DFT results

[r2SCAN] La3Ga3Si2 (Cmcm): 4p-projected electron count per Ga site in the occupied bands = 2.1, occupied Ga 4p band center relative to the Fermi level = -2.74 eV, 3p-projected electron count per Si site in the occupied bands = 2.8, occupied Si 3p band center relative to the Fermi level = -2.93 eV
[r2SCAN] Zn2In2Sn (P2/m): spectral extent of optical hyperbolicity = 0.00 eV, average interband ε₂ between 800 and 2500 nm = 63
[HSE06] K2CoBr6 (R-3m): maximum absolute local magnetic moment on Co (atomic-sphere integration) = 1.98 Bohr magnetons, maximum absolute local magnetic moment on Br (atomic-sphere integration) = 0.12 Bohr magnetons
[r2SCAN] La6RuRh2Ir (R3): B0 = 53 GPa
[r2SCAN] Ba8Sr2Au (C2/m): volume dependence of the magnetic moment, ∂ln m/∂ln V = -0.23, inverse volume compressibility = 9.9 GPa
[r2SCAN] CaAu2Zn4 (P42/mnm): cell volume per atom = 18 Å^3/atom
[r2SCAN] CaZnGe (P6_3/mmc): lightness in the CIE L*a*b* color space = 81, color coordinate a* = -3, b* coordinate in CIELAB colour space = 7, C*ab = 8
[r2SCAN] La2ScZrPt2 (Ibam): 4d-projected electron count per Zr site in the occupied bands = 3.0, occupied Zr 4d band center relative to the Fermi level = -2.33 eV, 5d-projected electron count per Pt site in the occupied bands = 8.8, occupied Pt 5d band center relative to the Fermi level = -3.82 eV